[r2SCAN+rVV10] Co₄Cs₇Se₈ (space group C2/c): mean Bader basin volume (Cs) = 38.9 Å³, mean Bader basin volume (Co) = 12.3 Å³, mean Bader basin volume (Se) = 39.6 Å³
[r2SCAN+rVV10] AsBi₂SeY₄ (space group P2/m): absorption of a small sphere in water (400 to 700 nm) = 11 μm²/μm³, absorption of a small sphere in water (700 to 1350 nm) = 6.0 μm²/μm³